Simulation summary

anatase TiO2 [I41/amd, no. 141], Fe_Ti, charge 0, spin 2, about D2d symmetry, nucleus: O with 3 Ti at 1.93 to 1.98 Å, 3.85 Å from the atom with the most spin, mean of 8 alike by hybrid DFT (HSE06) → isotropic ¹⁷O hyperfine coupling a -0.10 MHz, axial ¹⁷O hyperfine coupling b (A∥ = a + 2b) -0.22 MHz, quadrupole coupling eQVzz/h of ¹⁷O -1.30 MHz, field-gradient asymmetry η 0.56, net spin on the atom (in its Voronoi cell) 0.001 electrons, net p spin on the atom (in its PAW sphere) 0.001 electrons